DFT results

Task: estimate the PET-MAD-S 1.6+D3(BJ) (machine-learned potential) result for AuBiBr4 [Cmmm] (remark: without LO-TO splitting).
Answer: highest zone-center phonon frequency 184 cm-1

Task: estimate the PET-MAD-S 1.6 (machine-learned potential) result for scandium monotelluride [Fm-3m] (remark: without LO-TO splitting).
Answer: highest zone-center phonon frequency 204 cm-1